DFT results

[r2SCAN+rVV10] TiN(001)/P4mm-PbTiO3(001)/TiN(001) capacitor under short-circuit boundary conditions, 16 cation planes thick, ending in TiO2 below and PbO above, rock-salt TiN strained to fit the film, abrupt single-domain model, polarized toward the top interface, at the interface that the polarization points toward (remark: not checked against measurements; the electrode is strained by up to 8.1%): areal density of Pb(film)–Ti(electrode) contacts = 6.6 per nm², d_min(Pb_film–Ti_electrode) = 2.94 Å, average Pb–Ti contact length (Pb in the film, Ti in the electrode) = 2.94 Å